When the sublimation 1/2 Ga2(C8H15N2)2(Et)4(s) → GaC12H25N2(g) (C8H15N2 has SMILES CCC(C)N=C1CCC[N-]1) (molecular crystal, P21/c symmetry, primitive-cell Z = 2, hypothetical structure with the Al analogue as template) is calculated with PBE0-D4//rev-vdW-DF2 (remark: the same calculation in rev-vdW-DF2 missed its lab check on differences between like compounds), the static sublimation energy without vibrational contributions is 118.0 kJ mol⁻¹ and the ΔH_sub(298 K) is 112.5 kJ mol⁻¹. When the reaction hfac* → CHC(CF3)O* + CF3CO* on Ru(0001) (hfac: hexafluoroacetylacetonate) is calculated with RPBE//rev-vdW-DF2 (remark: not checked against measurements), the energy change of the surface reaction, each species adsorbed on its own is -0.23 eV. When the first transition state in the aqueous cleavage of the In-O bond of [In(OH)3-OSi(OH)3]⁻ (a cluster model of a silicate of In) by H2O2 (keeping its O-O bond) (3 further explicit waters, etchant at 1 mol/L, a path on which the metal first binds the new group; at this point: In-O forms) is calculated with ωB97M-V/SMD//B3LYP-D4, the In-O WBO (bond to leaving group) is 0.45, the partial charge on the central In from IAO population analysis is 1.58 e, the IAO atomic charge on the departing O atom is -1.05 e and the Wiberg index of the developing In···O bond is 0.08. We ran RPBE//rev-vdW-DF2 on the dissociation of adsorbed Ta(C₂H₅)Cl₄ into adsorbed TaCl₄ and C₂H₅ on the Al-terminated Al₃Ta(110) surface (remark: this method puts whole depositions too far uphill; the program warned about an electronic state) and found that its energy change of the surface reaction, each species adsorbed on its own is -0.93 eV.